rhombohedral Ge3Sn4C3 (R3m, #160) | PET-MAD-S 1.6 (machine-learned potential) (remark: without LO-TO splitting) | highest-frequency Γ mode without LO–TO splitting: 1106 cm-1
triclinic Mo2Na8N4SO3 (P1, #1), under 7.5 GPa | DFT-r2SCAN | V/N: 14.1 Å³ per atom
triclinic SiGeS4 (P1, #1) | PBEsol+D3 (remark: doubtful: it includes the strain energy of another functional's geometry) | energy difference ΔE with respect to the I-4 ordered configuration: 3.399 meV atom⁻¹
monoclinic Pb4Cs4I3Cl9 (Pm, #6), +3% biaxial strain parallel to (100), zero out-of-plane strain | DFT-HSE06 | electron effective mass: 0.86 mₑ